NaTe2Y [#166] | r²SCAN+rVV10 | cell volume per atom 31 Å3/atom
Ba2S6ScTa [#14] | r2SCAN meta-GGA | m_h* (4° from c*) 1.4 m₀ | m_h* (4° from a) 1.7 m₀ | effective hole mass parallel to b 2.1 m₀
BaLaNi2P2 [#164] | r2SCAN meta-GGA | Bader volume averaged over Ba sites 25.6 Å3 | Bader volume averaged over La sites 20.7 Å3 | Bader volume averaged over Ni sites 15.9 Å3 | Bader volume averaged over P sites 22.7 Å3
Al4LaY [#216] | r2SCAN meta-GGA | real part of the dielectric constant at a wavelength of 633 nm -4.0 | optical dielectric constant (imaginary part, 633 nm) 28
Eu2Nb2O7 [#12] | r2SCAN meta-GGA | m_e* at 4° from a 0.98 m₀ | conduction-band effective mass at 4° from the normal to the (001) plane 3.5 m₀ | electron effective mass along [010] 14 m₀
Co2TaZr [#38] | r2SCAN meta-GGA | ε″ (interband, 3 eV) 22 | ε″ (interband, 5 eV) 14
Ga2GeNa2Se6 [#43] | r²SCAN+rVV10 | convex hull distance ΔE_hull 0.0 meV per atom | E_coh 3.43 eV per atom | ρ 4.14 g/cm3; vs experiment: density 4.133 g/cm³ (orthorhombic, single crystal, calculated from X-ray cell)
MnO8RuSr4 [#65] | r²SCAN+U | elastic stiffness C11 212 GPa | elastic stiffness C12 75.4 GPa | elastic stiffness C13 82.9 GPa | elastic stiffness C22 256 GPa | elastic stiffness C23 74.8 GPa | elastic stiffness C33 211 GPa
schmitterite (uranyl tellurite) | r²SCAN+rVV10 | average Bader charge of U 3.08 e | average Bader charge of Te 2.50 e | average Bader charge of O -1.12 e
Ac3S8Tl4Y [#166] | r²SCAN+rVV10 | NN Y–S separation 2.81 angstrom | NN Ac–S separation 2.96 angstrom | NN Tl–S separation 3.24 angstrom
SrAg2BS4 [I-42m] | r2SCAN meta-GGA | calculated energy gap 0.0 eV
C6H6AgN3O5 [#2] | r²SCAN+rVV10 | average Bader charge of Ag 0.69 e | average Bader charge of C 0.55 e | average Bader charge of O -0.83 e | average Bader charge of N -0.60 e | average Bader charge of H 0.33 e
C18H16FN [#2] | r²SCAN+rVV10 shifted to the HSE06 gap | E_onset (direct absorption, α = 1/μm) 4.09 eV | calculated absorption onset relative to the band gap 0.00 eV | E_onset (direct absorption, α = 10/μm) 4.37 eV | absorption coefficient at 589 nm from direct transitions 0.00 per μm | ideal PCE at 0.5 μm absorber thickness (direct transitions only) 0.0 %
Cu2HfTe2Se [C2/m] | r2SCAN meta-GGA | bulk/shear modulus ratio 1.82 | v_l 3.21 km/s | sound velocity v_T (shear mode) 1.81 km/s | mean sound velocity v_m 2.01 km/s | Debye temperature T_D 207 K | amorphous limit of the lattice thermal conductivity 0.45 W m⁻¹ K⁻¹
Cs4Ag2BiSb [Amm2] | r²SCAN+rVV10 | silver electric field gradient (V_zz) -19.7 ×10²¹ V/m² | asymmetry parameter η of the Ag EFG tensor 0.03 | bismuth electric field gradient (V_zz) -25.3 ×10²¹ V/m² | asymmetry parameter η of the Bi EFG tensor 0.57 | unsigned quadrupole coupling constant (QCC) of Bi 258 MHz | highest pure quadrupole resonance frequency of bismuth 41.9 MHz
InGaUBr6 [P-31c] | r²SCAN+U | m_e* (∥ ab) 30 m₀ | effective electron mass in the c direction 16 m₀